{"formula": "bare W(110) versus amorphous Si₃N₄ with 4.3 NH₂ and 4.3 NH per nm²", "case": "initial uptake of HfCl4 after the inhibitor 2,2,6,6-tetramethyl-3,5-heptanedione (enol) (100 Pa; a full layer wherever it stays), gas-phase precursor at a pressure of 10 Pa", "xc": "transition-state theory on rev-vdW-DF2//r2SCAN+rVV10 (no better than guessing on published processes)", "remark": "this method missed its lab check on sticking probabilities; first steps on ideal surfaces, not a film's selectivity; one patch of a glass that a learned potential made; the slab has a lower form; this approach missed its lab check on selectivity; uptake on Si3N4 may be too high; uptake on W(110) is rough", "log10 uptake rate on W(110) minus log10 uptake rate on Si₃N₄ at 150 °C": -10.3, "log10 uptake rate on W(110) minus log10 uptake rate on Si₃N₄ at 250 °C": -9.2}